{"formula": "initially bare 4H-SiC(11-20), after adsorbing 3.7 HF per nm²", "case": "1.07 nm² cell", "xc": "r2SCAN+rVV10", "remark": "from a provisional projection", "mean H-C ICOHP for added hydrogen bonded to 1 C [eV]": -8.05, "mean ICOBI per H–C bond, added H with 1 C neighbors": 0.88}
{"formula": "amorphous In-Ga-Zn oxide (In:Ga:Zn = 2:1:2)", "case": "O atom (bonded to 1 In, 2 Ga and 1 Zn; 2.82 Å from the defect) at an O vacancy (charge 0; the missing O was bonded to 2 In and 1 Zn; nearest metals In at 1.9 Å, Zn at 2.3 Å, Zn at 2.6 Å, In at 2.7 Å and Zn at 3.2 Å)", "xc": "HSE06 on r2SCAN geometries", "remark": "such values missed their lab check; a learned potential made the glass; it may ionize in a larger cell", "¹⁷O C_Q [MHz]": 2.31}
{"formula": "reaction W(CH3C(CH2)(CH3)N)((CH3)3CN)(N(CH3)2)2* → W((CH3)3CN)(N(CH3)2)2* + CH3C(CH2)(CH3)N* on W(110)", "xc": "harmonic transition-state theory on optB88-vdW//rev-vdW-DF2", "remark": "the same calculation in rev-vdW-DF2 missed its lab check on barriers; the barrier may be far too high, as the top wasn't joined to the reactant; no saddle, as the path falls straight to the products", "200 °C forward rate constant, log10(k/s⁻¹)": 4.9, "300 °C forward rate constant, log10(k/s⁻¹)": 6.3, "400 °C forward rate constant, log10(k/s⁻¹)": 7.4, "log10 of the site-normalized backward rate constant in s⁻¹ at unit coverages, 300 °C": -5.0}
{"formula": "hydroxylated bixbyite Y2O3(111), with 3.1 bridging OH per nm², after adsorbing 3.1 HCl per nm²", "case": "1.94 nm² cell", "xc": "HSE06//r2SCAN+rVV10", "remark": "a rebuilt layer, which a real surface needn't reach", "E_VBM − E_vac for the upper half of the slab [eV]": -6.80, "conduction band edge of the slab's upper half on the absolute (vacuum) scale [eV]": -1.57}
{"formula": "gas-phase conversion of GeCl₄ to GeCl₃N(CH₃)₂ via protonolysis by HN(CH₃)₂ with release of HCl", "xc": "ωB97X-D3(BJ)", "r_Ge–N (new bond in product 1) [Å]": 1.80, "Mayer bond order between the newly bonded Ge and N atoms in the first product": 1.08, "Hirshfeld charge q(Ge) in the first product [e]": 0.45, "new H–Cl bond length in the second product [Å]": 1.28, "Mayer bond order (MBO) of the newly formed H–Cl bond in the second product": 0.99}
{"formula": "cubic BAs", "case": "vanadium on the B site, under the most favourable growth conditions for the dopant, Δμ_V = -1.84 eV and Δμ_B = -0.24 eV relative to the elemental phases", "xc": "r2SCAN with HSE06 band edges", "remark": "not checked against measurements", "defect formation energy of the +2 charge state for E_F at the valence band edge [eV]": 4.31, "defect formation energy of the +1 charge state for E_F at the valence band edge [eV]": 4.16, "defect formation energy of the 0 charge state for E_F at the valence band edge [eV]": 4.56, "defect formation energy of the -1 charge state for E_F at the valence band edge [eV]": 5.64, "defect formation energy of the -2 charge state for E_F at the valence band edge [eV]": 8.02, "defect formation energy with E_F halfway between the VBM and CBM [eV]": 4.56}
{"formula": "reaction Zr(CH3)Cp2* → ZrCp2* + CH3* on Al-terminated D023-ZrAl3(110)", "xc": "rev-vdW-DF2", "Zr–C distance in the transition state, breaking bond [Å]": 3.12, "TS imaginary mode frequency with a frozen slab (absolute value) [1/cm]": 28, "net Bader charge of the adsorbate at the transition state [e]": -0.27, "ZPVE correction to the forward barrier height [eV]": -0.03}
{"formula": "F impurity at the Ru(0001)/Ti(0001) CSL interface", "case": "one impurity atom per 1.01 nm², near-coincidence match of 16:13 surface cells, in-plane rotation 13.9°, misfit accommodated by straining the titanium 2.2% and 2.2%", "xc": "GGA-PBEsol", "remark": "the same calculation in r2SCAN missed its lab check; an idealized interface, with no sites tried inside the Ti; a lower structure may exist; a lower, rearranged form isn't counted; the conductor would break within itself first", "free-surface minus interface segregation energy per solute atom (Rice-Wang, negative = embrittling), with the solute on the Ru fracture surface [eV]": 0.32}
{"formula": "diamond cubic Si", "sg": "Fd-3m", "case": "Au on Si's site next to Bi on Si's site, charge +1, spin 3/2, about C3v symmetry, nucleus: Si with 4 Si at 2.34 to 2.36 Å, 3.91 Å from the atom with the most spin, mean of 6 alike", "xc": "HSE06 hybrid DFT", "remark": "the ground state is unsure; the isotropic part lacks core polarization", "eigenvalue of A(²⁹Si) closest to zero [MHz]": -0.78, "intermediate-magnitude principal value of the ²⁹Si hyperfine tensor [MHz]": -0.86, "²⁹Si principal hyperfine coupling constant of largest magnitude [MHz]": -4.77}
{"formula": "the reaction HfI4(g) + 3/2 (CH3)3CNH2(g) → HfN(s) + CH3C(CH2)CH3(g) + 1/2 CH3C(CH3)NH(g) + 1/2 CH3I(g) + 7/2 HI(g)", "xc": "rev-vdW-DF2", "remark": "this method missed its lab check, putting depositions too far uphill", "ΔE_elec of reaction [eV]": 3.40, "Gibbs free energy change at 200 °C for gaseous reactants and products each at 1 bar [eV]": 0.82, "Gibbs free energy change at 300 °C for gaseous reactants and products each at 1 bar [eV]": 0.41, "Gibbs free energy change at 400 °C for gaseous reactants and products each at 1 bar [eV]": -0.01}
{"formula": "Pd/Ir(100), single adatom at a close-packed step", "xc": "transition-state theory on RPBE with r2SCAN+rVV10's prefactor", "remark": "the same calculation in r2SCAN+rVV10 missed its lab check on barriers", "per-path rate constant for adatom hopping on the terrace at 25 °C [s⁻¹]": 0.56, "per-path rate constant for adatom hopping on the terrace at 100 °C [s⁻¹]": 200, "per-path rate constant for adatom hopping on the terrace at 250 °C [s⁻¹]": 160000, "per-path rate constant for adatom hopping on the terrace at 400 °C [s⁻¹]": 6.8e+06}
{"formula": "O vacancy near the amorphous HfO₂/amorphous InGaZn₄O₇ interface", "case": "a-InGaZn₄O₇ side of interface 1, d = 2.7 Å", "xc": "HSE06 hybrid DFT", "remark": "one site in one model; one charge is only metastable; the glass itself may hold the carrier; includes a wider rearrangement of the stack; an unsure charge correction; a lower structure may be missing; this method missed its lab check", "(+2/0) charge transition level above the VBM of amorphous InGaZn₄O₇ [eV]": 3.34}
{"formula": "orthorhombic Sb2Se3", "sg": "Pnma", "case": "interstitial As", "xc": "HSE06 hybrid DFT", "remark": "a lower state may be missing; this method missed its lab check", "transition level (3+/+) above E_v [eV]": 0.72, "transition level (3+/+) below E_c [eV]": 0.72, "transition level (+/−) above E_v [eV]": 0.89, "transition level (+/−) below E_c [eV]": 0.55}
{"formula": "gas-phase dissociative ionization e⁻ + SbMe2(OiPr) → SbMe(OiPr)⁺ + CH3 + 2 e⁻", "xc": "B2GP-PLYP-D3(BJ)//ωB97X-D3(BJ)", "remark": "not checked against measurements", "thermodynamic threshold (T = 0 K) [eV]": 9.41}
{"formula": "periclase (MgO)", "case": "complex formed by an interstitial H atom and Ti on the Mg site, lowest formation energy configuration for each q", "xc": "DD-r2SCAN", "remark": "not checked against measurements", "P_min (q = +1, E_F at VBM), lowest principal value of the elastic dipole tensor P_ij (P > 0 for expansion) [eV]": 2.7, "middle of the three eigenvalues of the elastic dipole P, charge state q = +1, Fermi level pinned at the VBM, P > 0 for expansion [eV]": 7.8, "largest eigenvalue of the defect force-dipole tensor at charge +1, with the Fermi level at the valence band edge (positive when the defect expands the lattice) [eV]": 7.8}
{"formula": "HBr-mediated Cd–Se bond scission in the CdSe model cluster Cd(OH)(H₂O)₂-SeH in water", "case": "3 more waters included explicitly, 1 mol dm⁻³ etchant with its components already associated, metal first takes up the new ligand", "xc": "ωB97M-V/SMD//B3LYP-D4", "remark": "this method missed its lab check; the metal has fewer neighbors than in many solids, so may react far more easily than its film; the metal may hold too few waters; ωB97M-V's barriers on metals are below measured ones", "gas-phase electronic energy component of the Gibbs free energy of activation at 25 °C [kJ mol⁻¹]": 115.3, "implicit-solvent correction to the activation free energy at 25 °C [kJ mol⁻¹]": -61.2, "zero-point component ΔE_ZPE of the Gibbs activation energy at 25 °C [kJ mol⁻¹]": -5.0, "thermal enthalpy term in the activation free energy at 25 °C [kJ mol⁻¹]": 0.6, "entropic contribution (−TΔS‡) to the Gibbs free energy of activation at 25 °C [kJ mol⁻¹]": -1.2}
{"formula": "H₂O adsorbate on the Si-terminated (011) surface of PtSi (axis setting b < a < c) precovered with 7.6 O atoms per nm²", "case": "lateral cell area: 1.58 nm²", "xc": "rev-vdW-DF2", "remark": "the surface itself rearranges; the layer rearranges into a lower form than its reference; the layer has a lower arrangement that the search missed; may include a further rebuilding of the surface", "shortest O–Si bond length between adsorbate and surface [Å]": 1.88, "r_max(O–H), adsorbate-internal bonds [Å]": 1.04}
{"formula": "bare Pt(111)", "case": "Si atom (in SiH; bonded to H, and to 3 Pt of the surface; one of 2 alike) of reacted Si2H6 (split into 2 × SiH (on Pt) and 4 × H (on Pt)), coverage 0.94 per nm²", "xc": "RPBE ΔSCF on r2SCAN+rVV10 geometries", "remark": "its lab check passed, but had no case like this; other products may be lower", "binding energy of the Si 2p3/2 photoemission line (zero at the Fermi level, calibrated using one measured line) [eV]": 99.72}
{"formula": "the aqueous cleavage of the Si-Si bond of SiH(SiH3)2-SiH3 (a cluster model of silicon) by water", "case": "4 further explicit waters, in pure water, direct path with no adduct", "xc": "B3LYP-D4/C-PCM", "remark": "this method missed its lab check", "G(top) − G(bottom) at 25 °C for the two points that set the ωB97M-V barrier [kJ mol⁻¹]": 160.7}
{"formula": "second transition state in the aqueous cleavage of the Si-H bond of Si(SiH3)3-H (a cluster model of silicon) by HF2⁻", "case": "2 further explicit waters, etchant at 1 mol/L, associative path; at this point: Si-H breaks and H transfer", "xc": "B3LYP-D4/C-PCM", "Si–H_LG distance (LG: leaving group) [Å]": 1.631, "absolute value of the imaginary frequency [1/cm]": 202}
{"formula": "the reaction (CH3)3CNH2* → (CH3)3CNH* + H* on Mo(110) precovered with 1.7 PhEt per nm²", "case": "1.75 nm² cell, PhEt: ethylbenzene", "xc": "rev-vdW-DF2", "remark": "the barrier may be too high, as the path starts above the reactants' lowest state; the layer rearranges into a higher form than its reference, and a lower one may exist; the search may have missed a lower arrangement of the layer", "N–H distance in the transition state, breaking bond [Å]": 1.32, "TS imaginary mode frequency with a frozen slab (absolute value) [1/cm]": 1281, "net Bader charge of the adsorbate at the transition state [e]": -0.39, "ZPVE correction to the forward barrier height [eV]": -0.20}
{"formula": "an adatom of Ga on free-standing monolayer 2H-WS2", "xc": "HSE06 hybrid DFT", "favoured charge state q for E_F in the middle of the gap [e]": 1, "most positive thermodynamically stable charge [e]": 1, "lower limit of the stable charge-state range [e]": 0.00}
{"formula": "low-cristobalite SiO₂(101) (single-silanol coverage: 4.9 nm⁻²)", "case": "band of the torsion of OH bonded to Si (one mode per cell) at the reacting site after the step Ge-O-H* + HfCl4 → Ge-O-HfCl3* + HCl (earlier: GeCl4 binds at O-H and loses Cl as HCl, then H2O replaces the grafted group's Cl with OH, releasing HCl (three times)), A_cell = 1.6 nm²", "xc": "r2SCAN+rVV10", "remark": "the product may have lower forms; less sure, as it couples to atoms that were held", "participation of the named motion in the band [%]": 69}
{"formula": "Ni3Sn4", "sg": "C2/m", "xc": "RPBE + Boltzmann transport", "remark": "the same calculation in r2SCAN missed its lab check", "electron–phonon-limited resistivity ρ_xx(673 K) along a [uOhm cm]": 53.6, "ρ_yy at 673 K (phonon-limited, along b) [uOhm cm]": 26.5, "electron–phonon-limited resistivity ρ_zz(673 K) [uOhm cm]": 48.4, "ρ_xz at 673 K (phonon-limited) [uOhm cm]": 17.5, "average electrical resistivity over crystal directions at 673 K, phonon scattering only [uOhm cm]": 36.5}
{"formula": "amorphous ternary oxide containing gallium and zinc in a mole ratio of 5 to 1", "case": "Ga atom (bonded to 5 O; 3.55 Å from the defect) at an O vacancy (charge 0; the missing O was bonded to 1 Ga and 2 Zn; nearest metals Ga at 1.5 Å, Zn at 1.6 Å, Zn at 2.5 Å, Ga at 3.2 Å and Ga at 3.5 Å)", "xc": "LAK on r2SCAN geometries", "remark": "such values missed their lab check; a learned potential made the glass", "⁷¹Ga NMR quadrupolar coupling parameter C_Q [MHz]": -8.4}
{"formula": "clean InAs(111)B-(2×2) surface", "case": "reaction In(CH3)3(g) → In(CH3)2* + CH3* (dissociative adsorption) at two atoms of one trimer (bare As and bare As), lateral cell area of 1.92 nm²", "xc": "ωB97M-V//r2SCAN+rVV10", "remark": "r2SCAN+rVV10 missed its lab check on barriers", "barrier height referenced to the adsorbed state [eV]": 1.42, "relative energy of the transition state (zero = separated reactants) [eV]": 0.70, "E_a,overall (largest energy increase from any state to a later one) [eV]": 1.42}
{"formula": "H interstitial in amorphous InGaZnO₄ (cooling rate 3 K/ps)", "case": "independent structural model 2 with 168 atoms", "xc": "HISS + transition-state theory with r2SCAN prefactors", "remark": "a learned potential made the glass; the activation energy is too high, to judge by measurements", "log D (base 10, D in cm²/s) for the +1 charge state at 100 °C": -19.6, "log D (base 10, D in cm²/s) for the +1 charge state at 200 °C": -15.6, "log D (base 10, D in cm²/s) for the +1 charge state at 300 °C": -13.1, "log D (base 10, D in cm²/s) for the +1 charge state at 400 °C": -11.3}
{"formula": "amorphous ternary oxide containing indium and gallium in a mole ratio of 1 to 5", "case": "Ga atom (bonded to 5 O; 3.82 Å from the defect) at an O vacancy holding two H (charge +2; as one H on metal and a hydroxyl; the missing O was bonded to 3 Ga; nearest metals Ga at 1.8 Å, Ga at 2.1 Å, Ga at 2.1 Å, Ga at 3.1 Å and Ga at 3.6 Å)", "xc": "HSE06 on r2SCAN geometries", "remark": "such values missed their lab check; a learned potential made the glass; the sign means little, as η is near 1", "⁷¹Ga NMR quadrupolar coupling parameter C_Q [MHz]": 12.8}
{"formula": "HF₂⁻-induced rupture of the Si–Si bond in the model silicon cluster SiH₃-SiH₃ in water", "case": "2 extra explicit H2O, [etchant] = 1 M, associative pathway", "xc": "ωB97M-V/SMD//B3LYP-D4", "remark": "this method missed its lab check", "Gibbs free energy of the reactant complex relative to the separated reactants at 25 °C [kJ mol⁻¹]": 29.2, "free energy of the Si–F bond-forming transition state TS1 relative to the isolated reactants at 25 °C [kJ mol⁻¹]": 66.9, "free energy of intermediate 1 (adduct) at 25 °C with respect to the separated reactants [kJ mol⁻¹]": 61.7, "ΔG(IM2) relative to isolated reactants (bond cleaved, new group on central atom, T = 25 °C) [kJ mol⁻¹]": 89.4, "Gibbs free energy of the third transition state (Si–F bond formation with 3 H transfers) relative to the separated reactants at 25 °C [kJ mol⁻¹]": 92.3, "G_rel of the product complex (25 °C, reference: infinitely separated reactants) [kJ mol⁻¹]": -85.3}
{"formula": "Al3Hf", "sg": "I4/mmm", "case": "free-standing 0.56 nm diameter [110] nanowire, D022 structure, 8 atoms per repeat, as Al6Hf2", "xc": "PBEsol on rescaled r2SCAN geometries", "remark": "this method missed its lab check on elements' work functions; partly reconstructed from the ideal cut", "electron work function [eV]": 3.71}
{"formula": "amorphous ternary oxide containing indium and gallium in a mole ratio of 1 to 2", "case": "O atom (neighbours Ga at 1.87 Å (which has 4 O), In at 2.06 Å (7 O), In at 2.18 Å (6 O); 3.84 Å from the defect) at an O vacancy (charge 0; the missing O was bonded to 1 In and 2 Ga; nearest metals Ga at 1.5 Å, In at 1.5 Å, Ga at 2.5 Å, Ga at 3.3 Å and In at 3.4 Å)", "xc": "LAK with a full core hole on r2SCAN geometries", "remark": "such values missed their lab check; a learned potential made the glass", "O K-edge XANES onset shift (same atom, with defect minus without) [eV]": -0.25, "shift of the intensity-weighted mean energy of the O K-edge absorption vs. the same atom with the defect absent [eV]": -0.06}
{"formula": "chlorinated (-111) facet of m-HfO₂ carrying 9.2 Cl per square nanometre", "case": "ligand transfer Cl* + CF3COOH → CF3COO* + HCl, which hands CF3COO to a top Hf atom (originally bonded to 4 O and 3 Cl), A = 1.31 nm² per surface cell", "xc": "HSE06-D3(BJ)//r2SCAN+rVV10", "remark": "not checked against measurements; a far lower form of the product probably exists; includes the strain of a crowded layer", "reaction energy from the separated reactants to the adsorbed products, before desorption [eV]": -0.02}